First-principles data

When gaseous Ir(chd)⁻ (triplet, anion of: (1,3-cyclohexadiene)iridium) is calculated with ωB97M-V//ωB97X-D3(BJ), the triplet-to-singlet electronic energy change is 0.22 eV.